First-principles data

Q: What does DFT-HSE06 give for a (100) film of YbCu2Si2 (about 8 Å thick, with Au for the outermost Cu)?
A: The work function is 4.38 eV.

Task: estimate the DFT-r2SCAN result for the CN (010) surface (Pnnm, #58) (13.2 Å film) (remark: doubtful).
Answer: work function 4.45 eV